DFT results

Formula  Symmetry  Method  Result
Ga  C2/m  r2SCAN meta-GGA  electrons per atom (filled shells, Ga 4s) 1.1; band centre from the Fermi level (filled shells, Ga 4s) -5.67 eV; electrons per atom (filled shells, Ga 4p) 1.8; band centre from the Fermi level (filled shells, Ga 4p) -4.15 eV
La5Ni2Ge5  C2/m  r2SCAN meta-GGA  electrons per atom (filled shells, Ge 4s) 1.4; band centre from the Fermi level (filled shells, Ge 4s) -8.10 eV; electrons per atom (filled shells, Ge 4p) 3.0; band centre from the Fermi level (filled shells, Ge 4p) -1.98 eV
Sb1 Te3 Y4  I4/mmm  r²SCAN+rVV10  electrons per atom (filled shells, Y 4d) 2.2; electrons per atom (filled shells, Sb 5s) 1.5; band centre from the Fermi level (filled shells, Sb 5s) -10.17 eV; electrons per atom (filled shells, Sb 5p) 3.9; band centre from the Fermi level (filled shells, Sb 5p) -3.20 eV; electrons per atom (filled shells, Te 5s) 1.6
B3 Co7 Tb2  P6/mmm  r2SCAN meta-GGA  electrons per atom (filled shells, Tb 5d) 2.3; band centre from the Fermi level (filled shells, Tb 5d) -2.91 eV; electrons per atom (filled shells, Co 3d) 7.8; band centre from the Fermi level (filled shells, Co 3d) -2.41 eV; electrons per atom (filled shells, B 2p) 2.6; band centre from the Fermi level (filled shells, B 2p) -4.03 eV